First-principles data

PET-OMat-S (machine-learned potential) predicts that the Nb-Rh compound NbRh3 (Pm-3m, cubic) has a ΔH_f of -0.51 eV atom⁻¹. DFT (r2SCAN) predicts that MnNi7 (Fm-3m) (remark: without LO-TO splitting) has a highest optical phonon frequency at Γ of 320 1/cm.